First-principles data

We ran HSE06 defect energies with mass action on MoTe2, doped with 10^20.46 cm⁻³ Nb, grown at 800 °C with anion share 0.4 (remark: an upper limit) and found that its log10(compensating charge concentration [cm^-3]) is 12.
We ran VASP (PBEsol) on ZnTe doped to 10^16.9 cm⁻³ with lithium and grown at 520 °C with the anion chemical potential a fraction 1 of the way from the anion-poor to the anion-rich limit (remark: an upper limit) and found that its log10(compensating charge concentration [cm^-3]) is 12.